Simulation summary

Calculations on Co$_{3}$PtNi$_{2}$ (I4$_{1}$/amd) (-1.2% isotropic strain within the (001) plane) with PET-OMat-S (machine-learned potential) yield an energy relative to the unstrained structure of 2.325 meV per atom and an average in-plane stress (tensile positive) of -2.693 GPa.
Calculations on Li2HgGeS2Se2 (Fmm2) (-1% biaxial strain in the (001) plane) with CHGNet 0.3.0 (machine-learned potential) yield an energy relative to the unstrained structure of 0.408 meV per atom and an average in-plane stress (tensile positive) of -0.271 GPa.
With PET-OMat-S+D3(BJ) (machine-learned potential), we obtain for In$_{6}$TeSe$_{2}$S$_{3}$ (P3m1) (uniaxial strain ε = -1% along [11$\bar{2}$0]) an energy relative to the unstrained structure of 0.534 meV per atom and an applied uniaxial stress (σ > 0 for tension) of -0.582 GPa.
With rigid-ion Morse (force field), we obtain for BaCoO$_{2}$ (Cmme) (-0.75% isotropic strain within the (010) plane) an energy relative to the unstrained structure of 1.149 meV per atom and an average in-plane stress (tensile positive) of -1.648 GPa.
With PBEsol, we obtain for Hg$_{4}$STe$_{3}$ (P$\bar{4}$3m) (+0.75% isotropic strain within the (001) plane) an energy relative to the unstrained structure of 0.320 meV per atom and an average in-plane stress (tensile positive) of 0.247 GPa.
Calculations on SiSn (F-43m) (+1.5% biaxial strain in the (111) plane) with PBEsol yield an energy relative to the unstrained structure of 4.983 meV per atom and an average in-plane stress (tensile positive) of 2.003 GPa.
With SG4, we obtain for Sn$_{4}$PbSe$_{5}$ (I4/m) (uniaxial strain ε = +1.2% along [100]) an energy relative to the unstrained structure of 1.066 meV per atom and an applied uniaxial stress (σ > 0 for tension) of 1.090 GPa.
Calculations on Li$_{4}$OBr$_{2}$ (I4/mmm) (-1% isotropic strain within the (110) plane) with r²SCAN (remark: doubtful: the differences between the cells may be largely numerical noise or rounding) yield an energy relative to the unstrained structure of 1.335 meV per atom.